We ran DD-PBE0 on HSE06 geometries on Li on Ga's site next to Sn on Ga's site in β-Ga2O3 in C2/m (charge +1, spin 1, on the Ga site with 4 O at a mean 1.84 Å and the Ga site with 6 O at a mean 2.00 Å, about Cs symmetry) and found that its spin population summed over all Ga atoms is -0.04 electrons, its spin population summed over all Li atoms is -0.01 electrons, its spin population summed over all O atoms is 2.05 electrons and its spin population summed over all Sn atoms is 0.00 electrons.
When Ga on Hf's site next to a vacancy of O in HfZrO4 in Pc (polar orthorhombic phase, Hf and Zr in alternate (001) planes, charge -2, spin 1/2, on the O site with 2 Hf and 1 Zr at a mean 2.11 Å, about C1 symmetry) is calculated with PBEsol on HSE06 geometries, the spin population summed over all Ga atoms is 0.21 electrons, the spin population summed over all Hf atoms is 0.15 electrons, the spin population summed over all O atoms is 0.32 electrons and the spin population summed over all Zr atoms is 0.32 electrons.
We ran PBEsol on HSE06 geometries on an In-for-Sn substitution paired with a Ga-for-Sn substitution in rutile SnO₂ (charge -1, spin 1/2, about Cs symmetry) and found that its spin population summed over all Ga atoms is -0.01 electrons, its spin population summed over all In atoms is 0.00 electrons, its spin population summed over all O atoms is 1.03 electrons and its spin population summed over all Sn atoms is -0.02 electrons.
We ran HSE on a Sc-for-Ga substitution paired with a Li-for-Ga substitution in GaN (charge 0, spin 1, about Cs symmetry) and found that its spin population summed over all Ga atoms is -0.04 electrons, its spin population summed over all Li atoms is 0.06 electrons, its spin population summed over all N atoms is 1.97 electrons and its spin population summed over all Sc atoms is 0.01 electrons.
When a N-for-O substitution paired with a Ga-for-In substitution in cubic In₂O₃ (charge +3, spin 1, on the In site with 6 O at a mean 2.19 Å, about C1 symmetry) is calculated with HSE (remark: the ground state is unsure), the spin population summed over all Ga atoms is 0.04 electrons, the spin population summed over all In atoms is 0.03 electrons, the spin population summed over all N atoms is 1.16 electrons and the spin population summed over all O atoms is 0.76 electrons.
When a Zn-on-Ga antisite paired with a W-for-In substitution in InGaZnO₄ in P2/m (Ga and Zn ordered in rows, charge +1, spin 1/2, on the In site with 6 O at a mean 2.19 Å, about C1 symmetry) is calculated with r²SCAN on HSE06 geometries, the spin population summed over all Ga atoms is 0.01 electrons, the spin population summed over all In atoms is 0.04 electrons, the spin population summed over all O atoms is 0.20 electrons, the spin population summed over all W atoms is 0.74 electrons and the spin population summed over all Zn atoms is 0.01 electrons.